At the DFT-LDA level, orthorhombic Ca$_{4}$Ir$_{2}$PdPtN$_{4}$ in Fmmm (remark: doubtful: it includes the strain energy of another functional's geometry) shows an enthalpy of mixing ΔH$_{mix}$ from the Pmmm end members Ca$_{2}$IrPtN$_{2}$ and Ca$_{2}$IrPdN$_{2}$ of -1.056 meV per atom.